First-principles data

amorphous SiO2 with 4.1 OH per nm², carrying the product of Mo(CO)6 → Mo(CO)5* + CO, reaction Mo(CO)5* + H2 → Mo(CO)5(H2) (which leaves the surface), 1.45 nm² cell, gas at 10 Pa | transition-state theory on ωB97M-V//r²SCAN+rVV10 (remark: not checked against measurements; one patch of a glass that a learned potential made; the slab has a lower form) | log10 of the net rate per site in s⁻¹, ignoring competing reactions (150 °C) -0.9 | log10 of the net rate per site in s⁻¹, ignoring competing reactions (250 °C) 0.2 | log10 of the net rate per site in s⁻¹, ignoring competing reactions (350 °C) 0.9 | log10 of the net rate per site in s⁻¹, ignoring competing reactions (450 °C) 1.4